(110)-oriented monoclinic Pd8 S1 Si2 surface (space group C2/m), 11.5 Å film
functional: DFT-HSE06
mean density of states in a window of roughly ±0.2 eV centred on EF: 0.304 states/eV per atom

AuSn (space group P4/mmm), (110) surface, 14.6 Å film
functional: PBEsol+D3(BJ)
mean density of states in a window of roughly ±0.2 eV centred on EF: 0.421 states/eV per atom

Sc2AuGa3 (space group P3m1), (11-20) surface, 4.3 Å film
functional: DFT-r2SCAN
remark: doubtful
mean density of states in a window of roughly ±0.2 eV centred on EF: 0.751 states/eV per atom

Ge2 Pd7 Sc1, slab model of the (100) surface, about 8 Å thick (on the ordered crystal's own axes)
functional: BEEF-vdW
mean density of states in a window of roughly ±0.2 eV centred on EF: 0.399 states/eV per atom

Zr2Pt2Ga (space group C2/c), (010) surface, 11.2 Å film
functional: DFT-HSE06
mean density of states in a window of roughly ±0.2 eV centred on EF: 0.567 states/eV per atom

(100)-oriented tetragonal La1 N1 P1 Rh1 surface (space group P4/nmm), 7.8 Å film
functional: DFT-HSE06
mean density of states in a window of roughly ±0.2 eV centred on EF: 0.315 states/eV per atom

(11-20)-oriented hexagonal La1 Si3 Ta1 surface (space group P6_3/mmc), 12.4 Å film
functional: DFT-r2SCAN
mean density of states in a window of roughly ±0.2 eV centred on EF: 0.578 states/eV per atom

(100)-oriented orthorhombic Cu2 Sr2 Zn1 surface (space group Immm), 4.2 Å film
functional: DFT (LDA)
remark: doubtful
mean density of states in a window of roughly ±0.2 eV centred on EF: 0.445 states/eV per atom

Mn5Ir (space group P-62m), (10-10) surface, 7.6 Å film
functional: HISS
mean density of states in a window of roughly ±0.2 eV centred on EF: 0.532 states/eV per atom

AgBrCl (space group Cm), sheet, 3 layers
functional: HISS
mean density of states in a window of roughly ±0.2 eV centred on EF: 0.673 states/eV per atom

(0001)-oriented hexagonal Cr1 Ir3 surface (space group P6_3/mmc), 6.4 Å film
functional: DFT-PBEsol
mean density of states in a window of roughly ±0.2 eV centred on EF: 0.890 states/eV per atom
spin polarization ratio near the Fermi energy: 12.83 %
largest on-site spin moment: 0.439 μB

(110)-oriented cubic Rh1 Sb1 Zn1 surface (space group F-43m), 17.1 Å film
functional: DFT-PBEsol
mean density of states in a window of roughly ±0.2 eV centred on EF: 0.580 states/eV per atom

(101)-oriented tetragonal Cr2 Rh3 Zn1 surface (space group P4/mmm), 8.5 Å film
functional: DFT-r2SCAN
mean density of states in a window of roughly ±0.2 eV centred on EF: 0.871 states/eV per atom
spin polarization ratio near the Fermi energy: 60.58 %
largest on-site spin moment: 3.675 μB

(010)-oriented orthorhombic Mn1 Rh3 Sc2 surface (space group Cmmm), 13.1 Å film
functional: HSEsol
mean density of states in a window of roughly ±0.2 eV centred on EF: 0.291 states/eV per atom
spin polarization ratio near the Fermi energy: 0.50 %
largest on-site spin moment: 4.195 μB

(110)-oriented monoclinic S1 Sb2 W1 surface (space group C2/m), 15.6 Å film
functional: N12
mean density of states in a window of roughly ±0.2 eV centred on EF: 0.294 states/eV per atom

(010)-oriented monoclinic S3 Sc6 Se2 surface (space group C2/m), 11.0 Å film
functional: DFT-HSE06
mean density of states in a window of roughly ±0.2 eV centred on EF: 0.449 states/eV per atom

monoclinic Se3 Te3 Ti1 Zr2 (space group Cm)
functional: rVV10
mean density of states in a window of roughly ±0.2 eV centred on EF: 0.272 states/eV per atom
G_VRH: 18.52 GPa
VRH Young's modulus: 46.39 GPa
Poisson's ratio (Voigt–Reuss–Hill average): 0.252

(11-20)-oriented trigonal Cr2 Sb1 Te6 surface (space group P-31m), 14.0 Å film
functional: DFT-PBEsol
remark: not the ground state
mean density of states in a window of roughly ±0.2 eV centred on EF: 0.460 states/eV per atom
spin polarization ratio near the Fermi energy: 40.94 %
largest on-site spin moment: 2.693 μB

(10-10)-oriented hexagonal Al6 Sc2 Zr1 surface (space group P6/mmm), 13.3 Å film
functional: r2SCAN+rVV10
mean density of states in a window of roughly ±0.2 eV centred on EF: 0.430 states/eV per atom

rhombohedral Te2 Zr1 (space group R-3m), freestanding sheet, 1 layer
functional: HSE06+D3(BJ)
mean density of states in a window of roughly ±0.2 eV centred on EF: 0.168 states/eV per atom

La2SeSTe4 (space group Amm2), sheet, 2 layers
functional: DFT-r2SCAN
mean density of states in a window of roughly ±0.2 eV centred on EF: 0.162 states/eV per atom

tetragonal Ba1 Mg1 (space group P4/mmm)
functional: rev-vdW-DF2
mean density of states in a window of roughly ±0.2 eV centred on EF: 0.861 states/eV per atom
mean Fermi velocity ⟨vF⟩: 5.005 10⁵ m/s

MoB, (100) film, about 8 Å thick, with Ta for the outermost Mo
functional: DFT-r2SCAN
mean density of states in a window of roughly ±0.2 eV centred on EF: 0.588 states/eV per atom

(001)-oriented θ-CuGa2 surface, 5.8 Å film
functional: DFT-PBEsol
mean density of states in a window of roughly ±0.2 eV centred on EF: 0.490 states/eV per atom

(10-10)-oriented hexagonal Ba2 Cu6 P3 surface (space group P-62m), 6.7 Å film
functional: DFT-r2SCAN
mean density of states in a window of roughly ±0.2 eV centred on EF: 0.248 states/eV per atom

C1 Co4 Ga2 Mn2, slab model of the (101) surface, about 8 Å thick (on the ordered crystal's own axes), with Ni for the outermost Co
functional: DFT-HSE06
mean density of states in a window of roughly ±0.2 eV centred on EF: 0.161 states/eV per atom
spin polarization ratio near the Fermi energy: 95.13 %
largest on-site spin moment: 3.620 μB

(110)-oriented tetragonal Ca1 Pt2 Y1 surface (space group P4/mmm), 4.9 Å film
functional: r2SCAN+SOC
mean density of states in a window of roughly ±0.2 eV centred on EF: 0.456 states/eV per atom

Nb8Mo, (110) film, about 14 Å thick, with Ti for the outermost Nb
functional: DFT-HSE06
mean density of states in a window of roughly ±0.2 eV centred on EF: 0.934 states/eV per atom
spin polarization ratio near the Fermi energy: 14.09 %
largest on-site spin moment: 1.353 μB

(110)-oriented tetragonal Al1 Co1 Ir1 Ti1 surface (space group P4mm), 4.3 Å film
functional: HSE03
mean density of states in a window of roughly ±0.2 eV centred on EF: 0.584 states/eV per atom

Fe2Co3Ga (space group P-3m1), (10-10) surface, 10.3 Å film
functional: DFT (LDA)
mean density of states in a window of roughly ±0.2 eV centred on EF: 0.702 states/eV per atom
spin polarization ratio near the Fermi energy: -40.62 %
largest on-site spin moment: 2.916 μB

(010)-oriented orthorhombic Si3 Ti2 V1 surface (space group Amm2), 9.3 Å film
functional: DFT-r2SCAN
mean density of states in a window of roughly ±0.2 eV centred on EF: 0.692 states/eV per atom

Sc3Rh2Pt (space group P4/mmm)
functional: HSE12
remark: doubtful
mean density of states in a window of roughly ±0.2 eV centred on EF: 0.387 states/eV per atom